compound, case, theory, remark, result
CH3O adsorbed on the Si-terminated (10-11) surface of hexagonal MoSi2, -, rev-vdW-DF2, -, net Bader charge on the adsorbate -0.79 e; work function change on adsorption (one adsorbate per 1.07 nm²) -0.57 eV; highest harmonic wavenumber of the adsorbate 3016 cm-1
BH adsorbed on Mo(110) precovered with 10.7 F per nm², 1.12 nm² cell, rev-vdW-DF2, "the layer rearranges into a higher form than its reference, and a lower one may exist; the layer has a lower arrangement that the search missed", net Bader charge on the adsorbate -0.47 e; work function change on adsorption 0.16 eV; highest harmonic wavenumber of the adsorbate 2519 cm-1
CCC adsorbate on the Al/Sc-terminated Al3Sc(111) facet, -, rev-vdW-DF2, -, net Bader charge on the adsorbate -2.98 e; work function change on adsorption (one adsorbate per 1.16 nm²) 0.18 eV; highest harmonic wavenumber of the adsorbate 1608 cm-1
CH2N surface species on NiSi(010) with Ni and Si in the outermost layer (axis lengths b < a < c), -, rev-vdW-DF2, -, net Bader charge on the adsorbate -1.63 e; work function change on adsorption (one adsorbate per 1.16 nm²) -0.19 eV; highest harmonic wavenumber of the adsorbate 2971 cm-1
ClF3/fluorinated m-HfO2(-111) (18.3 F nm⁻²), "molecular adsorbate, areal density 0.76 nm⁻²", r²SCAN+rVV10, "partly dissociated, with a bond stretched by over 18%; the surface is metastable, as it has a lower form; a bond of the surface opens", net Bader charge on the adsorbate 0.02 e; vacuum level shift on adsorption -0.61 eV
Ir(CH2CCH2)(CO)3 adsorbed on Ir(211), -, rev-vdW-DF2, "some starts fell apart, so it may be short-lived", net Bader charge on the adsorbate -0.35 e; work function change on adsorption (one adsorbate per 1.82 nm²) -0.06 eV; highest harmonic wavenumber of the adsorbate 3098 cm-1
"Zr(NEtMe)4 adsorbed on TiN(111), with a full layer of O in the places of the next N", "molecular adsorbate, areal density 0.68 nm⁻²", r²SCAN+rVV10, an idealized termination; a bond of the surface opens, net Bader charge on the adsorbate 0.31 e; work function change on adsorption -2.15 eV
"(1,5-cyclooctadiene)(ethylcyclopentadienyl)iridium adsorbed on bare Cu(111)", "molecular adsorbate, areal density 0.67 nm⁻²", r²SCAN+rVV10, -, net Bader charge on the adsorbate -0.02 e; work function change on adsorption -0.81 eV
SiCl2OCH(CH3)2 on Si-terminated C54-TiSi2(111), -, rev-vdW-DF2, -, net Bader charge on the adsorbate -0.68 e; work function change on adsorption (one adsorbate per 1.36 nm²) -0.22 eV; highest harmonic wavenumber of the adsorbate 3028 cm-1
MoOCl4 adsorbed on H-terminated Si(100)-(2×1) with one H per dimer atom, "molecular adsorbate, areal density 0.85 nm⁻²", r²SCAN+rVV10, "partly dissociated, with a bond stretched by over 18%; at best metastable, as a reacted form is lower in r2SCAN+rVV10; a bond of the surface opens", net Bader charge on the adsorbate -1.65 e; vacuum level shift on adsorption 1.03 eV; magnitude of the adsorbate's Hirshfeld spin moment 1.97 μB
"EtSH adsorbed on fluorinated wurtzite ZnO(10-10), with 11.9 F per nm²", "coverage 0.75 per nm², intact", r²SCAN+rVV10, "the surface is metastable, as it has a lower form; a bond of the surface opens", net Bader charge on the adsorbate 0.23 e; vacuum level shift on adsorption -1.11 eV
Rh(acac)3 adsorbed on Rh(111) precovered with 1.3 acac per nm², "1.57 nm² cell, acac: acetylacetonate", rev-vdW-DF2, -, net Bader charge on the adsorbate -0.78 e; work function change on adsorption -0.97 eV; highest harmonic wavenumber of the adsorbate 3110 cm-1